Computed values

Q: What does PET-OMAD-S (machine-learned potential) give for La4Te3S5 (P2)?
A: The maximum zone-centre phonon frequency ω$_{max}$ of the modelled cell is 247.1 cm-1.

Task: estimate the DFT (r2SCAN) result for GaIr$_{6}$Mo (P4/mmm).
Answer: bulk modulus 328 GPa

Task: estimate the DFT (PBEsol) result for the In$_{2}$Ni$_{2}$Ca(010) surface (C2/m) (8.0 Å thick film).
Answer: surface formation energy 1.13 J/m2

Q: What does DFT (r2SCAN) give for GaCo$_{4}$VMn$_{2}$ (Amm2) (remark: doubtful)?
A: The mean V–neighbor distance (8 nearest neighbors) is 2.470 angstrom.

Task: estimate the HISS result for the Rh$_{2}$MgSi(001) surface (Cmcm) (10.5 Å thick film) (remark: doubtful: it includes the strain energy of another functional's geometry).
Answer: surface formation energy 1.91 J/m2

Task: estimate the DFT (PBEsol) result for BaZn2AlGa4 (Immm) (remark: doubtful: the cell and its end members may not have kept one structure).
Answer: mixing energy relative to BaZn$_{2}$Al$_{5}$ and BaZn$_{2}$Ga$_{5}$ in the Immm structure -4.556 meV atom⁻¹

Task: estimate the DFT (PBEsol) result for a gold atom occupying a palladium lattice site in GaPdRh (I4mm) (1/9 substitution).
Answer: substitution energy 0.49 eV

Task: estimate the DFT (PBEsol) result for Si substituting for Ga (site 1 of 2) in Ga4Al2P3As3 (P-4m2) (1 in 16).
Answer: calculated width of the largest electronic gap close to E$_{F}$ 0.967 eV and calculated energy separation between the highest filled and lowest empty states 0.000 eV